Calculated properties

When rhombohedral La4Sb3S (01-15) in R-3m is calculated with r2SCAN meta-GGA, the work function Φ is 3.3 eV.
We ran r2SCAN meta-GGA on hexagonal Fe3GaSi2 (0001) in P6/mmm and found that its surface energy γ is 2.0 J/m2.
When tetragonal Zn3BeTe4 in I-42m is calculated with r²SCAN+rVV10, the density is 5.59 g cm⁻³, the decomposition energy ΔE_d (compound minus competing phases) is 6 meV per atom and the cohesive energy per atom is 2.88 eV per atom.
When orthorhombic Cd2ZnS3 in Imm2 (gap: HSE06, wavelength: 589, thickness: 500) is calculated with r2SCAN meta-GGA, the computed Kane energy parameter of the lowest vertical band-to-band transition is 2.88 eV.